Computed values

Within GFN1-xTB (tight binding), Ga2O3 (space group R-3) (-2.4% uniaxial strain along [0001]) is found to have an energy relative to the unstrained structure of 2.897 meV atom⁻¹ and a uniaxial stress (+ tensile, − compressive) of -3.589 GPa.

Zn2SeTe (space group R3m) (+1.5% biaxial strain in the (0001) plane, other dimensions held) was studied in PET-OMat-S (machine-learned potential), where its energy relative to the unstrained structure equals 4.174 meV atom⁻¹ and its average in-plane normal stress (+ tensile, − compressive) equals 1.602 GPa.

KNaO6Ta2 (space group P4/mmm) ((110)-plane biaxial strain: -1.2%) was studied in SevenNet-0 (machine-learned potential), where its energy relative to the unstrained structure equals 4.234 meV atom⁻¹ and its average in-plane normal stress (+ tensile, − compressive) equals -4.465 GPa.

Within SevenNet-l3i5 (machine-learned potential), NbMo7N8 (space group P3m1) (-2% uniaxial strain along [0001]) is found to have an energy relative to the unstrained structure of 5.270 meV atom⁻¹ and a uniaxial stress (+ tensile, − compressive) of -7.799 GPa.